First-principles data

dolomite-type BaB₂SnO₆ was studied in DFT-r2SCAN, where its density ρ equals 4.803 g/cc, its mean nearest-neighbour distance equals 1.578 Å, its lattice constant a equals 5.040 Å and its unit-cell parameter c equals 17.62 Å.